First-principles data

- Mn₂P in P4/nmm, fixed Mn₂As cell: PBEsol net magnetic moment 1.63 μB per atom
- La3Y3Bi3Te2Se in Cm: PBEsol bulk modulus 62 GPa